Simulation summary

crystal, space group, system, theory, remark, surface energy [J/m²], measured
hexagonal close-packed technetium (0001) surface, -, 13.2 Å thick film, DFT (PBE), -, 2.2, -
rhombohedral lanthanum aluminate (112̄0) surface, "R3̄c, no. 167", 10.7 Å thick film, r²SCAN+D4, -, 1.7, -
ordered In₀.₅Ga₀.₅N (112̄0) surface, "P3m1, no. 156", 10.1 Å thick film, DFT (PBEsol), -, 1.4, -
SnGeSb₂Te₅ (010) surface, "Cm, no. 8", 6.2 Å thick film, DFT (PBE), -, 0.1, -
Rb2Cs2Se3S3, Cm, "(010) surface, 11.9 Å film", PET-MAD-S 1.6 (machine-learned potential), -, 0.2, -
cubic titanium carbide (110) surface, -, 7.6 Å thick film, DFT (PBEsol), -, 4.0, TiC (Fm-3m): mean surface energy 1.19 J/m² (polycrystal)
ordered Ca₀.₅Sr₀.₅F₂ (112̄0) surface, "R3̄m, no. 166", 7.9 Å thick film, PBE+D3(BJ), -, 0.8, -
K2ClBr, R-3m, "(11-20) surface, 9.0 Å film", DFT (r2SCAN), doubtful: it includes the strain energy of another functional's geometry, 0.3, -